We ran rev-vdW-DF2 on NbMo3Se7Te [P3m1] and found that its formation energy per atom is -0.66 eV/atom.